Simulation summary

formula, symmetry, case, method, theoretical band gap [eV]
Lu2C3N6, "R-3c, #167", uniaxial strain ∥ [1-100]: +0.8%, RS-DDH, 6.31